DFT results

PET-OMat-S (machine-learned potential) run on orthorhombic Co2LiO4 in Imma (remark: not the ground state) finished: GH = 56.87 GPa, VRH-averaged elastic modulus E = 147.5 GPa, isotropic Poisson ratio (VRH) = 0.297, longitudinal wave velocity of the polycrystalline aggregate = 6.440 km s⁻¹, transverse wave speed cT in a polycrystalline solid = 3.462 km s⁻¹, θD from the mean sound velocity = 544.5 K